LDA predicts that the Au-Pd-In compound Au7Pd2In2 [C2/m, no. 12] has a near-Fermi-level density of states (DOS, window half-width ≈ 0.4 eV) of 0.392 states/eV per atom.
PBEsol gives InGa3Al3As7 [R3m] (-0.75% biaxial strain in the (0001) plane) a volume of 23.2 Å3/atom.
r²SCAN predicts that La2C2N4ClF [Pm] has a calculated minimum vertical band gap of 3.935 eV.
r2SCANh predicts that CsH3Cd2S2O10 [C2/m, no. 12] (with the lattice vectors of CsH3Cu2S2O10) has a calculated bandgap energy of 4.95 eV.
r²SCAN gives the Sc-Ni-Zn compound Sc3NiZn2 [P-3m1, no. 164] an a-axis lattice constant of 4.621 angstrom, a cell length c of 5.681 angstrom, a ρ of 5.127 g/cc, a ⟨dNN⟩ of 2.810 angstrom, a shortest center-to-vertex distance in the Zn coordination polyhedron of 2.812 angstrom and a distance from zinc to the furthest atom in its first coordination sphere of 3.305 angstrom.
revTPSS gives the yttrium lutetium aluminum oxide YLuAl2O6 [P-3m1, no. 164] a volume of 11.4 Å3/atom.
PET-OMat-S (machine-learned potential) gives ScRuZn5 [P4/mmm] a volume of 17.3 Å3/atom.
vdW-DF-C09 gives the vanadium iridium nickel silicide V2IrNi2Si4 [P3m1, no. 156] (+2% [0001] uniaxial strain, lateral dimensions fixed) a magnetic moment per atom of 0.16 Bohr magnetons per atom.
HSE06+D3 predicts that xenon difluoride (XeF2) [I4/mmm, no. 139] (under 2 GPa) has a lowest Γ-point phonon frequency excluding acoustic modes (imaginary reported as negative) of 138.4 cm-1.
PBEsol gives the Co-Au-Sn compound CoAu3Sn4 [P-3m1, no. 164] a formation energy per atom of -0.19 eV per atom.
rVV10 gives C12H10Cl2ZnN2O4 [P-1, no. 2] (+3% [100] uniaxial strain, lateral dimensions fixed) (remark: doubtful) a harmonic average of the effective mass of holes over crystal directions of 1.807 mₑ.
HSE06 gives Fe2Rh3Pt2 [C2/m] (remark: not the ground state) a formation energy per atom of -0.35 eV per atom.
HSE06 gives sodium monouranate (Na2UO4) [Pbam, no. 55] (strained +1.5% in shear between [100] and [010]) a calculated bandgap energy of 3.86 eV.
PBEsol gives Al2Se3S2 [Cm, no. 8] (-1% strain applied along the [010] axis) a volume of 22.1 Å3/atom.
SevenNet-l3i5 (machine-learned potential) gives the Ca-Pt-Cu-Al compound Ca2PtCuAl4 [Amm2, no. 38] (with the lattice vectors of Ba2PtCuAl4) a bulk modulus of 17 GPa.
r²SCAN predicts that MnCo2InN [P4/mmm] (+0.8% uniaxial strain along [001]) has a magnetic moment per atom of 1.05 Bohr magnetons per atom.
HSE06 predicts that the chromium nickel silicide CrNiSi [Pnma, no. 62] (↑↓↑↓ spin order) (remark: doubtful: it includes the strain energy of another functional's geometry) has an E − E(FM start) of 87.64 meV per Cr atom.
LDA predicts that CrPS3 [C2/m, no. 12] has a near-Fermi-level density of states (DOS, window half-width ≈ 0.2 eV) of 0.435 states/eV per atom, a spin polarization ratio near the Fermi energy of 2.42 % and a maximum atom-resolved spin moment of 2.823 μB.
r2SCAN+D3(BJ) predicts that 2H-niobium disulfide (+1.5% strain applied along the [1-100] axis) has a volume of 19.3 Å3/atom.
Experiment gives SrY2S4 (orthorhombic, Pnma) a band gap of 3.1 eV. HSE06 predicts that the strontium yttrium sulfide SrY2S4 [P2/m, no. 10] has a calculated bandgap energy of 2.55 eV.
r²SCAN predicts that Ca2HfGeO6 [I4/m, no. 87] has a volume of 11.6 Å3/atom.
SevenNet-0 (machine-learned potential) predicts that MoSiC2 [P-4m2, no. 115] (under 2.5 GPa) has a lowest Γ-point phonon frequency excluding acoustic modes (imaginary reported as negative) of 158.9 cm-1.
optB88-vdW gives Ge3STe2 [Cm, no. 8] a formation energy per atom of -0.23 eV per atom.
BEEF-vdW predicts that the gallium scandium nitride GaSc2N3 [Cmcm, no. 63] (-3% (100) biaxial strain) has a calculated minimum vertical band gap of 1.188 eV.
PBEsol gives the lithium fluoride LiF5 [I41/amd, no. 141] a formation energy per atom of -0.82 eV per atom.
rVV10 gives C2H8N4O3 [P21/c, no. 14] (under 0.5 GPa) a lowest Γ-point phonon frequency excluding acoustic modes (imaginary reported as negative) of 54.44 cm-1.
rMGGAC gives Al3BP4 [R3m, no. 160] a harmonic average of the effective mass of holes over crystal directions of 0.389 mₑ.
LDA predicts that C16H12O2 [P21, no. 4] has a calculated bandgap energy of 2.82 eV.
PBEsol predicts that LaSc2Si4 [Immm] has a near-Fermi-level density of states (DOS, window half-width ≈ 0.2 eV) of 0.436 states/eV per atom.
r²SCAN predicts that TiTa2W4 [C2/m] has an a-axis lattice constant of 10.14 angstrom, a b-axis length of 3.200 angstrom, a cell length c of 7.200 angstrom, a ρ of 16.43 g/cc, a ⟨dNN⟩ of 2.754 angstrom and a β angle of the conventional unit cell of 97.57 deg.
EAM (force field) predicts that the Ni-Ag compound NiAg3 [P4/nmm, no. 129] has a bulk modulus of 106 GPa.
r2SCAN+rVV10 predicts that La5SeP4 [R-3m] has a near-Fermi-level density of states (DOS, window half-width ≈ 0.2 eV) of 0.235 states/eV per atom.